DFT results

Al$_3$RhV$_{12}$ in Pmmm was studied in DFT (r2SCAN), where its states at the Fermi level per eV per atom of its element (V 3d) equals 1.32, its states at the Fermi level per eV per atom of its element (Rh 4d) equals 0.23 and its states at the Fermi level per eV per atom of its element (Al 3p) equals 0.23.

Within DFT (r2SCAN), Ni$_4$Mg$_9$Y$_{11}$ in Cmmm is found to have a states at the Fermi level per eV per atom of its element (Y 4d) of 1.32 and a states at the Fermi level per eV per atom of its element (Ni 3d) of 0.28.